Simulation summary

rutile TiO2 in P4_2/mnm, Pt_Ti center, charge -1, spin 1/2, about D2h symmetry, nucleus: Ti with 6 O at 1.91 to 2.01 Å, 2.95 Å from the atom with the most spin, mean of 2 alike
functional: PBEsol on HSE06 geometries
atomic spin population (Voronoi partitioning): 0.028 electrons

fcc Ir Σ5(001) twist GB with Ti solute, solute coverage 1.35 atoms/nm²
functional: DFT (PBEsol)
remark: the same calculation in r2SCAN missed its lab check
lowest segregation energy E_seg,min with respect to the most stable solute site in bulk Ir (negative if bound): -0.18 eV

single W atom adsorbed on the Cl-passivated Si(100)-2×1 surface with one Cl per dimer atom, not restricted to non-reactive adsorption
functional: rev-vdW-DF2
remark: the same calculation in r2SCAN+rVV10 missed its lab check; an atom lies within the surface; it reacts with the surface, and a lower structure may well be missing
E_b = E_slab + E_atom − E_slab+atom: 5.51 eV

monoclinic ZrO2 in P2_1/c, N_O–Ti_Zr, charge 0, spin 1/2, on the O site with 3 Zr at a mean 2.09 Å, about C1 symmetry, nucleus: Zr with 6 O at 2.05 to 2.25 Å and 1 N at 2.18 Å, 2.18 Å from the atom with the most spin
functional: HSE06 hybrid DFT
remark: this charge is never the stable one
atomic spin population (Voronoi partitioning): 0.003 electrons
N_s↑ − N_s↓ in the atom's PAW sphere: -0.002 electrons
d-projected spin magnetization within the atom's PAW sphere: -0.003 electrons
f-projected spin magnetization within the atom's PAW sphere: 0.001 electrons

bare wurtzite ZnO(10-10), surface Zn atom (bonded to 3 O, and to I of the adsorbate; 0.1 Å below the adsorbate-free surface's top heavy atom; one of 2 alike) beside reacted SiH2I2 (split into H2ISi (on O and Zn) and I (on Zn)), coverage 0.75 per nm²
functional: HSE06 ΔSCF on r2SCAN+rVV10 geometries
remark: its lab check passed, but had no case like this; other products may be lower
ΔE_B(Zn 2p3/2) relative to the substrate line: 0.76 eV

4H-SiC in P63mc, F on C's site next to Ge on Si's site, 4H polytype, charge 0, spin 1/2, on the hexagonal site of Si and the quasi-cubic site of C, about C1 symmetry, nucleus: C with 4 Si at 1.83 to 1.89 Å, 1.83 Å from the atom with the most spin
functional: DD-PBE0 on HSE06 geometries
A_iso(¹³C): 24.9 MHz
b(¹³C) (where A∥ = a + 2b): 2.20 MHz
atomic spin population (Voronoi partitioning): 0.032 electrons

α-AlF3(01-12) with one added AlF3 unit, ligand transfer F* + Al(CH3)3 → CH3* + AlF(CH3)2, which hands CH3 to the added Al atom (originally bonded to 5 F; already with 2 CH3 in place of as many F), 1.92 nm² cell
functional: RPBE//r2SCAN+rVV10
remark: r2SCAN+rVV10 missed its lab check on barriers; a lower path may exist; other bonds change too; the saddle may be that of another motion
activation barrier relative to the adsorbed state: 1.73 eV
TS energy relative to separated reactants: 1.13 eV
E_a,rev (from the adsorbed products): 1.10 eV

aqueous W–N bond cleavage by H2O in WO2(OH)-NHWO2OH (oxidized W nitride surface cluster), 3 extra explicit H2O, pure water, hydrolysis reaction
functional: PBE0-D3(BJ)/SMD//B3LYP-D4
remark: this method missed its lab check; the change with temperature is unreliable; the metal has fewer neighbors than in many solids, so may react far more easily than its film; the metal may hold too few waters; ωB97M-V's barriers on metals are below measured ones; forms with a further bridge, which can be much lower, were left out
log₁₀(k_TST/s⁻¹) per bond (pure H₂O, 80 °C): 9.5
log₁₀(k_TST/s⁻¹) per bond (pure H₂O, 160 °C): 10.1